First-principles data

r2SCAN+rVV10 on rescaled rev-vdW-DF2 geometries gives ferromagnetic Co(0001) with subsurface interstitial N (N coverage 10.5 atoms/nm² (5 per cell), most weakly bound atom at its most stable site 2.15–4.3 Å below the surface, the rest staying adsorbed) (remark: the same calculation in rev-vdW-DF2 missed its lab check on pure metals) an energy relative to N on the surface of -0.12 eV. r2SCAN ΔSCF on r2SCAN+rVV10 geometries gives a surface Ru atom (bonded to 9 Ru, and to N and Si of the adsorbate; 1.2 Å below the adsorbate-free surface's top heavy atom) beside reacted SiH2(NEt2)2 (split into C8H20N2Si (on O and Ru) and 2 × H (on Ru)) on Ru(0001), with a quarter layer of O in hcp hollows (2×2) (coverage 0.57 per nm²) (remark: its lab check passed, but had no case like this; other products may be lower) a core-level Ru 3d5/2 binding energy (from the Fermi level, calibrated to one measured line) of 279.89 eV, a core-level Ru 3d5/2 binding-energy shift (relative to the substrate's own line) of -0.10 eV, an initial-state part of the Ru 3d5/2 shift (relative to the substrate's own line) of -0.10 eV and a final-state (screening) part of the Ru 3d5/2 shift (relative to the substrate's own line) of 0.00 eV.